Simulation summary

DFT-LDA predicts that polar orthorhombic (Pca21) Hf0.5Zr0.5O2 with Si on 3.12% of the cation sites and uncompensated vacancies on 3.12% of the O sites (stress-free, one quasi-random Zr16Hf15SiO62 cell) (remark: not checked against measurements) has a lattice parameter a of 5.195 Å, a unit-cell edge b of 4.975 Å and a lattice parameter c of 5.016 Å.

GGA-PBEsol predicts that CaTiO$_3$ with the perovskite structure (coherently strained (001) film, biaxial ε$_∥$ = +1%, P1 symmetry, referred to pseudocubic axes with b ≥ a) (remark: not checked against measurements) has a lattice parameter a of 3.842 Å, a cell parameter along the b axis of 3.842 Å, a c of 3.783 Å, a volume per f.u. of 55.82 Å3, a ⟨B–X–B⟩ angle (B = octahedral cation, X = bridging anion) of 153.8 degrees and a max(abs(α − 90°), abs(β − 90°), abs(γ − 90°)) of 1.1 degrees.

r2SCAN+rVV10 predicts that anatase TiO2 with 2 Mg for Ti and 4 Ta for Ti in 12 formula units (lowest arrangement found, stress-free, space group P-1, the ideal anatase cell's axes a ≤ b) (remark: not checked against measurements) has a lattice parameter a of 3.821 Å, a cell parameter along the b axis of 3.823 Å, a c of 9.779 Å, a volume per f.u. of 35.71 Å3 and a max(abs(α − 90°), abs(β − 90°), abs(γ − 90°)) of 0.1 degrees.

DFT-LDA gives B-doped layered hexagonal AlN (8.33% of cation sites, layers held flat) (σ = 0, single SQS configuration, Al$_{44}$B$_4$N$_{48}$) (remark: not checked against measurements) a lattice parameter a of 3.193 Å and a lattice parameter c of 4.232 Å.

DFT-LDA gives B-doped layered hexagonal GaN (4.17% of cation sites, layers held flat) (epitaxially strained to the (0001) plane of the wurtzite phase at -1% biaxial strain, single Ga$_{46}$B$_2$N$_{48}$ SQS) (remark: not checked against measurements) a lattice parameter a of 3.095 Å and a lattice parameter c of 5.220 Å.

r2SCAN+rVV10 predicts that rutile-phase TiO$_2$ ((100) film at 0% biaxial strain, space group P42/mnm, the ideal rutile cell's axes) (remark: not checked against measurements) has a lattice parameter a of 4.584 Å, a cell parameter along the b axis of 4.584 Å, a c of 2.951 Å and a volume per f.u. of 31.00 Å3.

GGA-PBEsol predicts that Al$_{0.67}$Sc$_{0.33}$N in the wurtzite structure with 2.08% of its cations and 2.08% of its nitrogen atoms removed to form compensating vacancies (σ = 0, single SQS configuration, Al$_{31}$Sc$_{16}$N$_{47}$) has a lattice parameter a of 3.287 Å and a lattice parameter c of 4.933 Å.

r²SCAN gives Hf$_{0.5}$Zr$_{0.5}$O$_2$ (polar orthorhombic, No. 29) doped with Y on 3.12% of cation sites and H on 1.56% of anion sites (σ = 0, single SQS configuration, Zr$_{16}$Hf$_{15}$YO$_{63}$H) (remark: not checked against measurements) a lattice parameter a of 5.270 Å, a unit-cell edge b of 5.059 Å and a lattice parameter c of 5.089 Å.